{"formula": "LaZrPd6", "sg": "P4/mmm", "case": "neutral Pd vacancy (next to 8 Pd and 4 Zr), 32-atom supercell, elemental reference states", "xc": "PET-OMAD-S (machine-learned potential)", "formation energy [eV]": 2.3}
{"formula": "Tl2InBiBr6", "sg": "R3", "case": "neutral Br self-interstitial, 30-atom supercell, elemental reference states", "xc": "GGA-PBEsol", "formation energy [eV]": -0.4}
{"formula": "CaAu2GaGe", "sg": "P4/nmm", "case": "neutral Au antisite on the Ca site, 30-atom supercell, elemental reference states", "xc": "r2SCAN+SOC", "remark": "doubtful: it includes the strain energy of another functional's geometry", "formation energy [eV]": 3.7}
{"formula": "NaSrCuF6", "sg": "P312", "case": "neutral Cu self-interstitial, 27-atom supercell, elemental reference states", "xc": "HSE06", "remark": "doubtful: it includes the strain energy of another functional's geometry", "formation energy [eV]": -2.7}
{"formula": "SiAs2", "case": "neutral Si vacancy (site 1 of 2) in a sheet, 48-atom supercell, As-rich conditions", "xc": "SevenNet-l3i5 (machine-learned potential)", "formation energy [eV]": 1.1}
{"formula": "Zr2MoSi6", "sg": "C222", "case": "neutral Zr vacancy, 36-atom supercell, elemental reference states", "xc": "rMS-RPBEl", "remark": "doubtful: it includes the strain energy of another functional's geometry", "formation energy [eV]": 4.2}
{"formula": "SrCaNI", "sg": "P63mc", "case": "neutral N vacancy, 32-atom cell, from the pure elements", "xc": "HSE06", "remark": "doubtful: it includes the strain energy of another functional's geometry", "formation energy [eV]": 3.3}
{"formula": "ZrCd3", "sg": "Pm-3m", "case": "neutral Cd vacancy, 32-atom supercell, Cd-rich conditions", "xc": "GGA-PBEsol", "formation energy [eV]": 1.9}